Calculated properties

Task: estimate the ωB97M-V//ωB97X-D3(BJ) result for the gas-phase dissociation GeHFCl2⁻ → GeHFCl + Cl⁻ (remark: not checked against measurements).
Answer: dissociation energy (T = 0 K) 1.74 eV